First-principles data

| Formula | Case | Method | Remark | Result |
|---|---|---|---|---|
| intermediate in the aqueous oxidation of the Ge-Ge bond of Ge(OH)2-Ge on an edge of a ten-atom cage cut from germanium and capped with H, as on a (100) face (a cluster model of germanium) by HO2⁻ | 3 further explicit waters, etchant at 1 mol/L, multistep oxidation; at this point: adduct | ωB97M-V/SMD//B3LYP-D4 | - | bond order (Wiberg) of the Ge–Ge linkage to the departing fragment 0.89; partial charge on the central Ge from IAO population analysis 0.95 e; IAO atomic charge on the departing Ge atom 0.00 e |
| second transition state in the aqueous cleavage of the Ge-Ge bond of GeH2(OH)-GeH3 (a cluster model of germanium) by F⁻ with NH4⁺ | 3 further explicit waters, etchant at 1 mol/L, its parts already together, associative path; at this point: Ge-Ge breaks | ωB97M-V/SMD//B3LYP-D4 | - | bond order (Wiberg) of the Ge–Ge linkage to the departing fragment 0.17; partial charge on the central Ge from IAO population analysis 1.19 e; IAO atomic charge on the departing Ge atom -0.35 e |
| transition state in the aqueous oxidation of the Ge-Ge bond of GeH(GeH3)2-GeH3 (a cluster model of germanium) by H2O2 with HCl | 3 further explicit waters, etchant at 1 mol/L, its parts already together, one-step oxidation; at this point: 2 Ge-O bonds form, Ge-Ge breaks, O-O breaks and H transfer | ωB97M-V/SMD//B3LYP-D4 | probably too high, as this functional overestimates saddles with a long O-O bond | bond order (Wiberg) of the Ge–Ge linkage to the departing fragment 0.76; partial charge on the central Ge from IAO population analysis 0.09 e; IAO atomic charge on the departing Ge atom 0.37 e; WBI of the forming Ge–O bond 0.20 |
| first transition state in the aqueous cleavage of the Ge-Ge bond of Ge(GeH3)2(OH)-GeH3 (a cluster model of germanium) by water (helped by H3PO4) | 3 further explicit waters, etchant at 1 mol/L, direct path with no adduct; at this point: Ge-O forms, Ge-Ge breaks and 2 H transfers | ωB97M-V/SMD//B3LYP-D4 | - | bond order (Wiberg) of the Ge–Ge linkage to the departing fragment 0.16; partial charge on the central Ge from IAO population analysis 0.81 e; IAO atomic charge on the departing Ge atom -0.36 e; WBI of the forming Ge–O bond 0.71 |